{"formula": "rhombohedral NaSmS2", "sg": "R-3m", "xc": "r2SCAN+rVV10", "ρ_calc [g/cc]": 4.23, "energy relative to competing phases [meV/atom]": -96}
{"formula": "Sr3MgCdAs2Se2", "sg": "P63mc", "xc": "r2SCAN+rVV10", "ρ_calc [g/cc]": 4.73, "energy relative to competing phases [meV/atom]": 23, "E_coh [eV per atom]": 3.86}
{"formula": "cubic Co7GeN", "sg": "F-43m", "xc": "r²SCAN", "ρ_calc [g/cc]": 8.88, "energy relative to competing phases [meV/atom]": 109, "E_coh [eV per atom]": 4.57, "density of states at the Fermi level [per eV per atom]": 0.46}
{"formula": "Ti15Sn4WO40", "sg": "P1", "xc": "r2SCANh", "ρ_calc [g/cc]": 5.19}
{"formula": "trigonal MgBe8C3N2", "sg": "P-3m1", "xc": "r²SCAN", "ρ_calc [g/cc]": 2.70, "energy relative to competing phases [meV/atom]": 11, "E_coh [eV per atom]": 5.22}
{"formula": "monoclinic TcB3O8", "sg": "P21", "xc": "r2SCAN+rVV10", "ρ_calc [g/cc]": 2.95, "E_coh [eV per atom]": 6.09}
{"formula": "rhombohedral Rb4BP2", "sg": "R-3m", "xc": "r2SCAN+rVV10", "ρ_calc [g/cc]": 2.78, "energy relative to competing phases [meV/atom]": 69, "E_coh [eV per atom]": 2.78, "density of states at the Fermi level [per eV per atom]": 0.13}
{"formula": "La2Bi4O9", "sg": "C2", "xc": "r2SCAN+rVV10", "ρ_calc [g/cc]": 8.40, "energy relative to competing phases [meV/atom]": 48, "E_coh [eV per atom]": 5.10}
{"formula": "Tm2O3", "sg": "Ia-3", "xc": "HSE06", "ρ_calc [g/cc]": 9.14, "energy relative to competing phases [meV/atom]": -658, "lab value": "density = 8.9 g/cm³"}
{"formula": "CaB2C2", "sg": "P4/mbm", "xc": "PBEsol", "ρ_calc [g/cc]": 2.73, "energy relative to competing phases [meV/atom]": 21, "density of states at the Fermi level [per eV per atom]": 0.11}
{"formula": "BaScHf3Ta2Sb3S18", "sg": "P321", "xc": "r²SCAN", "ρ_calc [g/cc]": 4.04, "E_coh [eV per atom]": 4.92}
{"formula": "tetragonal Ni2BiTe", "sg": "P4mm", "xc": "r²SCAN", "ρ_calc [g/cc]": 8.90, "E_coh [eV per atom]": 3.46, "density of states at the Fermi level [per eV per atom]": 0.845}
{"formula": "tetragonal Pb12Ti11TcO36", "sg": "P4mm", "xc": "r²SCAN", "ρ_calc [g/cc]": 7.90, "energy relative to competing phases [meV/atom]": 8, "E_coh [eV per atom]": 5.68}
{"formula": "orthorhombic NiBi3", "sg": "Pnma", "xc": "revTPSS", "ρ_calc [g/cc]": 11.14, "density of states at the Fermi level [per eV per atom]": 0.59, "lab value": "density = 10.9 g/cm³ (single crystal, X-ray density, X-ray diffraction)"}
{"formula": "trigonal HfMo6S14Cl12", "sg": "P-3m1", "xc": "r2SCAN+D4", "ρ_calc [g/cc]": 3.40, "energy relative to competing phases [meV/atom]": -2}
{"formula": "hexagonal AlSi2C2N", "sg": "P63mc", "xc": "r²SCAN", "ρ_calc [g/cc]": 3.23, "energy relative to competing phases [meV/atom]": 35, "E_coh [eV per atom]": 6.20}